Calculated properties

compound & space group & system & functional & result & observed \\
\hline
Cl$_{6}$MgMn & R3 & - & HSE06 & calculated minimum direct band gap 2.51 eV & - \\
Be$_{3}$P$_{3}$Sr & P4$_{2}$mc & - & r²SCAN & ρ 2.99 g/cc; energy above the convex hull of competing phases 81 meV per atom; DOS at E$_{F}$ 0.07 per eV per atom & - \\
ScZrN2 & P42/mmc & - & r²SCAN & formation energy from the elements -2.10 eV/atom & - \\
Ir$_{8}$Mg & I4/mmm & wavelength: 633, thickness: 10 & PBEsol & b* (yellowness/blueness) 3; chroma C* 3; flat-surface solar absorptance 25 %; daylight transmittance at a film thickness of 10 nm 12 %; width of the energy window where the principal components of Re ε differ in sign 0.00 eV; 633 nm reflectivity contrast between light polarizations 3 points & - \\
CsF$_{3}$Ge & P2$_{1}$/m & - & r²SCAN & ρ 3.83 g/cc; energy above the convex hull of competing phases 67 meV per atom; cohesive energy per atom 4.09 eV/atom & - \\
ClMg$_{2}$P & I$\bar{4}$2d & - & r²SCAN+rVV10 & total magnetic moment per atom 0.00 μ_B/atom & - \\
BiNi$_{2}$SnTh$_{2}$ & P$\bar{4}$m2 & - & isotropic Eliashberg theory in PBEsol & superconducting transition temperature from isotropic Eliashberg theory 0.3 K & - \\
K$_{3}$S$_{4}$Sb & I$\bar{4}$3m & - & a fit to the RPA's screening (on r²SCAN's bands) & range-separation parameter of the model dielectric function 1.20 Å⁻¹ & - \\
MgP$_{2}$Sr$_{2}$ & Cmc2$_{1}$ & - & HSE06 & calculated E$_{gap}$ 1.97 eV & - \\
Ba$_{2}$Bi$_{3}$K$_{3}$ & I$\bar{4}$2m & - & r²SCAN+rVV10 & ρ 4.96 g/cc; energy above the convex hull of competing phases 43 meV per atom; cohesive energy per atom 2.64 eV/atom & - \\
H$_{4}$Na$_{4}$Pt & I4/m & - & r²SCAN+rVV10 & maximum magnetic moment on an individual atom 0.04 Bohr magnetons; magnetic polarization J 0.04 T; magnitude of the spin polarisation P at the Fermi energy 8 % & - \\
K8(BO3)2(O2) & C2/m & - & the Bethe-Salpeter equation (on r²SCAN's bands) & BSE binding energy of the lowest singlet exciton 2.214 eV; splitting between the lowest singlet and the first non-dark singlet 0.000 meV; ΔE$_{ST}$ 846.4 meV & - \\
andalusite (Al$_{2}$O$_{5}$Si) & - & - & r²SCAN & ρ 3.15 g/cc; energy above the convex hull of competing phases -5 meV per atom; cohesive energy per atom 6.46 eV/atom & density = 3.2 g/cm³ (andalusite, 293 K) \\
Cs2MgH4 & I4/mmm & - & the Bethe-Salpeter equation (on r²SCAN's bands) & BSE binding energy of the lowest singlet exciton 0.513 eV; E(first bright exciton) − E(S$_{1}$) 122 meV; splitting between the lowest singlet and the first non-dark singlet 122 meV; total oscillator strength density of the lowest-lying bright exciton 1.37 per nm³; first bright exciton's oscillator strength in its most strongly absorbed polarisation 4.1 per nm³; ΔE$_{ST}$ 170.9 meV & - \\
C$_{2}$O$_{4}$Sn & C2/c & - & r²SCAN+rVV10 with independent particles and HSE06's gap, where absorption reaches 1 per μm & optical absorption edge taken at α = 1 μm⁻¹ 3.84 eV & - \\
NO$_{3}$Tl & R3m & - & r²SCAN & total magnetic moment per atom 0.00 μ_B/atom & - \\